Simulation summary

Crystal & System & Functional & Remark & Indium-115 quadrupolar coupling C_Q [MHz] \\
\hline
amorphous In-Ga oxide (In:Ga = 2:1) & In atom (bonded to 6 O at 2.03 to 2.54 Å), defect-free, quenched sample 7 & LAK on r2SCAN geometries & such values missed their lab check, which had only other elements; a learned potential made the glass & -350 \\
indium gallium oxide (amorphous, 3 In per 1 Ga) & In atom (bonded to 6 O; 3.56 Å from the defect) at interstitial H (charge -1; as a hydroxyl; nearest metals In at 2.4 Å, In at 2.6 Å, In at 2.8 Å, In at 2.8 Å and In at 3.5 Å) & HSE06 on r2SCAN geometries & such values missed their lab check, which had only other elements; a learned potential made the glass; it may ionize in a larger cell; metals trap two of the electrons, and in HSE06 such forms are almost never as stable as charge +1; includes a lasting rearrangement of the glass & 178 \\